Within DFT (r2SCAN), orthorhombic BaCaH5Rh in Imm2, orthorhombic is found to have a calculated bandgap energy of 0.77 eV. Within r²SCAN+rVV10, orthorhombic Pt3Rb2Te4 in Fddd, orthorhombic is found to have a formation enthalpy of -0.67 eV atom⁻¹.